{"compound": "LuCd2TaO6", "space_group": "R3", "method": "r2SCANh", "calculated bandgap energy [eV]": 4.29}
{"compound": "cesium manganese fluoride (Cs2Mn3F8)", "space_group": "P-3m1", "method": "r2SCAN+U", "heat of formation [eV per atom]": -2.85}
{"compound": "K2NaIF2", "space_group": "Pnma", "method": "HSE06", "calculated bandgap energy [eV]": 3.68}
{"compound": "cesium nickel fluoride (Cs2NiF5)", "space_group": "P4/mmm", "method": "r²SCAN", "calculated bandgap energy [eV]": 1.46}
{"compound": "Ta3O7F", "space_group": "Cmmm", "method": "r²SCAN", "volume [A^3/atom]": 12.1}
{"compound": "indium tantalum nitride (InTaN2)", "space_group": "I-42d", "method": "r²SCAN", "volume [A^3/atom]": 18.6}
{"compound": "EuSeO3", "space_group": "R3m", "method": "r²SCAN", "volume [A^3/atom]": 15.7}
{"compound": "SrMg2As2", "space_group": "P-3m1", "method": "GGA-PBE", "heat of formation [eV per atom]": -0.97}
{"compound": "BeB2O4", "space_group": "I-42d", "method": "r²SCAN", "magnetic moment [μ_B/atom]": 0.00}
{"compound": "Ba2NbN3", "space_group": "Cmc21", "method": "r²SCAN", "volume [A^3/atom]": 21.1}
{"compound": "cesium magnesium molybdenum phosphide (Cs4Mg2MoP4)", "space_group": "P-42m", "method": "r²SCAN", "theoretical density [g cm⁻³]": 3.77, "cohesion energy [eV per atom]": 2.85}
{"compound": "LiAl(SO4)2", "space_group": "C2/m", "method": "r²SCAN", "volume [A^3/atom]": 10.8}